At the DFT-r2SCAN level, tetragonal silver gallium sulfide AgGa5S8 (P-42m, No. 111) shows a highest infrared-active longitudinal optical mode frequency of 396 cm^-1.
At the DFT-r2SCAN level, euclase (AlBeHO5Si) shows a highest infrared-active longitudinal optical mode frequency of 3735 cm^-1.
At the DFT-r2SCAN level, monoclinic yttrium silver bismuth sulfide Y2Ag3BiS6 (C2/m, No. 12) shows a highest infrared-active longitudinal optical mode frequency of 288 cm^-1.
At the DFT-r2SCAN level, orthorhombic barium copper scandium sulfide BaCuScS3 (Cmcm, No. 63) shows a highest infrared-active longitudinal optical mode frequency of 348 cm^-1.
According to DFT-r2SCAN, orthorhombic CaN6 (Fddd, No. 70) has a highest infrared-active longitudinal optical mode frequency of 2258 cm^-1.
At the DFT-r2SCAN level, rhombohedral CFK3O3 (R-3c, No. 167) shows a highest infrared-active longitudinal optical mode frequency of 1459 cm^-1.
According to r2SCAN+U and PBEsol+U, CeVO3 (P21/c) has a highest infrared-active longitudinal optical mode frequency of 649 cm^-1.
At the DFT-r2SCAN level, orthorhombic cesium beryllium fluoride Cs2BeF4 (Pnma, No. 62) shows a highest infrared-active longitudinal optical mode frequency of 864 cm^-1.
According to DFT-r2SCAN, cubic MgNbRuIn intermetallic (F-43m, No. 216) has a highest infrared-active longitudinal optical mode frequency of 315 cm^-1.
At the DFT-r2SCAN level, rhombohedral BaCa6O17P4 (R-3m, No. 166) shows a highest infrared-active longitudinal optical mode frequency of 1137 cm^-1.
According to DFT-r2SCAN, CdZn2S3 (Cc) has a highest infrared-active longitudinal optical mode frequency of 337 cm^-1.
At the r2SCAN and r2SCAN+rVV10 level, orthorhombic barium bismuth aluminum sulfide Ba2BiAlS5 (Cmc21, No. 36) shows a highest infrared-active longitudinal optical mode frequency of 488 cm^-1.
At the PBEsol+U level, orthorhombic calcium vanadium oxide CaV3O7 (Pnma, No. 62) shows a highest infrared-active longitudinal optical mode frequency of 1059 cm^-1.
According to r2SCAN+U and HSE06, LiO6Si2Ti clinopyroxene (C2/c, No. 15) has a highest infrared-active longitudinal optical mode frequency of 1184 cm^-1.
According to DFT-r2SCAN, orthorhombic lithium barium arsenide Li4Ba3As4 (Immm, No. 71) has a highest infrared-active longitudinal optical mode frequency of 387 cm^-1.
At the r2SCAN and r2SCAN+rVV10 level, orthorhombic C6H8BKN4 (Cmc21, No. 36) shows a highest infrared-active longitudinal optical mode frequency of 3243 cm^-1.
At the DFT-r2SCAN level, orthorhombic strontium calcium molybdenum nitride Sr2CaMoN4 (Pmn21, No. 31) shows a highest infrared-active longitudinal optical mode frequency of 861 cm^-1.
At the r2SCAN+rVV10 and HSE06 level, Cs2MnTe2 (Ibam) shows a highest infrared-active longitudinal optical mode frequency of 199 cm^-1.
At the DFT-r2SCAN level, La2SiO4Te (Pbcm) shows a highest infrared-active longitudinal optical mode frequency of 947 cm^-1.
According to DFT-r2SCAN, orthorhombic OsGa2 intermetallic (Fddd, No. 70) has a highest infrared-active longitudinal optical mode frequency of 284 cm^-1.
At the r2SCAN+U and HSE06 level, rhombohedral barium manganese vanadium oxide BaMn2V2O8 (R-3, No. 148) shows a highest infrared-active longitudinal optical mode frequency of 969 cm^-1.
According to r2SCAN and r2SCAN+rVV10, triclinic C10H16Li4N2O10 (P-1, No. 2) has a highest infrared-active longitudinal optical mode frequency of 3721 cm^-1.
At the r2SCAN and HSE06 level, tetragonal barium lanthanum manganese sulfide BaLa2MnS5 (I4/mcm, No. 140) shows a highest infrared-active longitudinal optical mode frequency of 402 cm^-1.
At the r2SCAN+U and HSE06 level, Er2Co(SO4)2(TeO3)2 (P-1) shows a highest infrared-active longitudinal optical mode frequency of 1227 cm^-1.